DFT results

compound & space group & system & functional & remark & result & experiment \\
\hline
cubic perovskite KZnF$_3$ & Pm-3m & - & r2SCAN & without LO-TO splitting & highest zone-center phonon frequency 425 cm-1 & highest zone-centre phonon = 440 cm⁻¹ (cubic perovskite, highest of three infrared-active f1u modes, infrared absorption) \\
zinc-blende CdSe & F-43m & -1.5% biaxial strain in the (111) plane & GW (G0W0 from PBE) & - & calculated band gap 1.25 eV & unstrained CdSe (sphalerite, F-43m): band gap = 1.7 eV (300 K, direct) \\
BaCd4La & F-43m & -0.75% uniaxial strain along [001] & PBEsol & - & density of states within about 0.2 eV of the Fermi level 0.683 states/eV per atom; energy relative to the unstrained cell 0.377 meV/atom; uniaxial stress, positive in tension -0.472 GPa & - \\
YHgCr3O8 & P63mc & - & r2SCAN & - & net magnetic moment 0.54 μB/atom & - \\